First-principles data

Task: estimate the RPBE ΔSCF on r2SCAN+rVV10 geometries result for an N atom (in N2; bonded to N, and to Ir of the surface) of reacted N2O (split into N2 (on Ir) and O (on Ir)) on Ir(111), with a quarter layer of O in fcc hollows (2×2) (coverage 0.98 per nm²) (remark: other products may be lower).
Answer: core-level N 1s binding energy (from the Fermi level, calibrated to one measured line) 400.38 eV

Q: What does DFT-HSE06 give for Ru2Si (Pnma) (r2SCAN structure, axes b < a < c)?
A: The product ρλ of resistivity and mean free path (constant mean free path, along a) is 18.9 ×10⁻¹⁶ Ω m², the product ρλ of resistivity and mean free path (constant mean free path, along b) is 8.70 ×10⁻¹⁶ Ω m², the product ρλ of resistivity and mean free path (constant mean free path, along c) is 14.9 ×10⁻¹⁶ Ω m² and the product ρλ of resistivity and mean free path (constant mean free path, from the conductivity's mean over directions) is 12.8 ×10⁻¹⁶ Ω m².

Q: What does transition-state theory on rev-vdW-DF2//r2SCAN+rVV10 give for the reaction HfCp(NMe2)3 → C11H22HfN3* + H* (by C-H scission; HfCp(NMe2)3 = (cyclopentadienyl)tris(dimethylamido)hafnium) at a full inhibitor layer of 2,2,6,6-tetramethyl-3,5-heptanedione (enol) (bound by Hthd → C11H19O2* + ½ H2; 1.3 per nm²), less one molecule per cell, on clean copper (111) surface (1.48 nm² cell, gas at 10 Pa) (remark: not checked against measurements; the inhibitors move aside, over an unknown barrier; with estimated vibrations)?
A: The Arrhenius activation energy of the reaction from the adsorbed state (250 °C) is 0.53 eV, the log10 of the rate constant of the reaction from the adsorbed state in s⁻¹ (250 °C) is 7.7 and the log10 of the reaction probability per collision (250 °C) is -1.0.

Q: What does r2SCAN+rVV10 give for an O atom (in CHCl3MoO2; bonded to C and Mo; accepting an H bond from O; one of 2 alike) of the adsorbed product of the step O-MoCl4* + HCOOH → O-MoCl3(O2CH)* + HCl (earlier: MoCl5 binds at O-H and loses Cl as HCl) on hydroxylated α-cristobalite SiO2(101) (single silanols, 4.9 OH/nm²) (coverage 0.61 per nm²) (remark: the product may have lower forms)?
A: The bond length O-C is 1.25 Å, the bond length O-Mo is 2.22 Å, the hydrogen-bond length from H to its acceptor (accepted from O) is 2.30 Å and the height above the adsorbate-free surface's top heavy atom is 1.2 Å.